Simulation summary

DFT-r2SCAN gives a random alloy of RuAl0.233Hf0.767 (Pm-3m) a mean nearest-neighbor Ru–Al bond distance of 2.73 Å and a mean nearest-neighbor Ru–Hf bond distance of 2.76 Å. DFT-HSE06 gives monoclinic ordered Ba0.2Sr0.8O(31-2) (C2/m) (BaSr4O5 termination above BaSr4O5, from the bulk band edges) an ionization potential (IP) of 4.5 eV.